DFT results

Q: What does ωB97M-V//r2SCAN+rVV10 give for the reaction [C4H9O3P]H* + MoO2Cl2 → [C4H9O3P]MoO2Cl* + HCl at a full inhibitor layer of butylphosphonic acid (bound by BuPO3H2 + OH* → PC4H10O3* + H2O; 0.7 per nm²) on methylated amorphous SiO2 (a model of SiOCH), with 2.8 Si-CH3 and 1.4 OH per nm² (1.45 nm² cell) (remark: not checked against measurements; from a constrained structure, not a true saddle; one patch of a glass that a learned potential made; the constraint may raise the top; the slab may have a lower form)?
A: The transition-state energy referenced to the reactants at infinite separation is -0.28 eV and the activation energy from the adsorbed state is 0.65 eV.

Task: estimate the optB88-vdW//r2SCAN+rVV10 result for the reaction O-H* + MoO2Br2 → O-MoO2Br* + HBr at a full inhibitor layer of (dimethylamino)trimethylsilane (bound by SiMe3(NMe2) + H* → SiC3H9* + C2H7N; 2.7 per nm²), less one molecule per cell, on a-Al2O3 (7.2 OH/nm²) (1.11 nm² cell) (remark: not checked against measurements; one patch of a glass that a learned potential made; the slab has a lower form).
Answer: transition-state energy referenced to the reactants at infinite separation -0.84 eV, activation energy from the adsorbed state 0.63 eV, shift of the transition-state energy by the inhibitor, inhibited less uninhibited surface, each at its best site 0.11 eV, reaction energy to the adsorbed products, relative to the separated reactants -1.08 eV and ΔE_rxn (separated reactants → separated products) -0.61 eV

Task: estimate the r2SCAN+rVV10 result for the reaction HfCp(NMe2)3 → Hf(C5H5)(NMe2)2* + NMe2* (HfCp(NMe2)3 = (cyclopentadienyl)tris(dimethylamido)hafnium) at a full inhibitor layer of 1,3-dimethylimidazol-2-ylidene (bound by IMe → C5H7N2* + ½ H2; 3.4 per nm²) on pristine W(110) (1.48 nm² cell) (remark: not checked against measurements; from a constrained structure, not a true saddle; the inhibitors move aside, over an unknown barrier).
Answer: transition-state energy referenced to the reactants at infinite separation 4.82 eV, activation energy from the adsorbed state 5.66 eV and shift of the transition-state energy by the inhibitor, inhibited less uninhibited surface, each at its best site 7.79 eV

Q: What does optB88-vdW//r2SCAN+rVV10 give for the reaction Ru(tmm)(CO)3 → Ru(tmm)(CO)2* + CO (Ru(tmm)(CO)3 = tricarbonyl(trimethylenemethane)ruthenium) at a full inhibitor layer of benzoic acid (bound by PhCOOH + NH2* → C7H5O2* + NH3; 4.3 per nm²) on amorphous Si3N4 with 4.3 NH2 and 4.3 NH per 100 Å² of surface (1.16 nm² cell) (remark: not checked against measurements; from a constrained structure, not a true saddle; its edge-sharing tetrahedra may be unusually reactive; one patch of a glass that a learned potential made; the slab has a lower form)?
A: The transition-state energy referenced to the reactants at infinite separation is 4.55 eV, the activation energy from the adsorbed state is 5.23 eV and the shift of the transition-state energy by the inhibitor, inhibited less uninhibited surface, each at its best site is 3.85 eV.

Task: estimate the optB88-vdW//r2SCAN+rVV10 result for the reaction Hf(MeCp)2Me(OMe) → C14H19HfO* + H* (by C-H scission; Hf(MeCp)2Me(OMe) = methoxo(methyl)bis(methylcyclopentadienyl)hafnium) at a full inhibitor layer of butanal (bound by butanal → C4H7O* + ½ H2; 3.8 per nm²), less one molecule per cell, on pristine Ru(0001) (1.57 nm² cell) (remark: not checked against measurements).
Answer: transition-state energy referenced to the reactants at infinite separation -0.11 eV, activation energy from the adsorbed state 1.16 eV, shift of the transition-state energy by the inhibitor, inhibited less uninhibited surface, each at its best site 1.47 eV and reaction energy to the adsorbed products, relative to the separated reactants -0.67 eV

Q: What does optB88-vdW//r2SCAN+rVV10 give for the reaction Ru(EtCp)(dmpd) → Ru(dmpd)* + EtCp* (Ru(EtCp)(dmpd) = (2,4-dimethylpentadienyl)(ethylcyclopentadienyl)ruthenium) at a full inhibitor layer of acetic acid (bound by AcOH → C2H3O2* + ½ H2; 5.6 per nm²) on pristine TiN(100) (1.78 nm² cell) (remark: not checked against measurements; a surface atom is drawn up, over an unknown barrier; from a constrained structure, not a true saddle; its electronic state is in doubt)?
A: The transition-state energy referenced to the reactants at infinite separation is 5.91 eV, the activation energy from the adsorbed state is 6.66 eV and the shift of the transition-state energy by the inhibitor, inhibited less uninhibited surface, each at its best site is 5.72 eV.

Task: estimate the ωB97M-V//r2SCAN+rVV10 result for the reaction [C6H6N]* + HfCl4 → Cl* + [C6H6N]HfCl3 at a full inhibitor layer of aniline (bound by aniline + OH* → C6H6N* + H2O; 4.2 per nm²), less one molecule per cell, on a-HfO2 (6.7 OH/nm²) (1.19 nm² cell) (remark: not checked against measurements; from a constrained structure, not a true saddle; one patch of a glass that a learned potential made; the products lie above the transition state).
Answer: transition-state energy referenced to the reactants at infinite separation -0.45 eV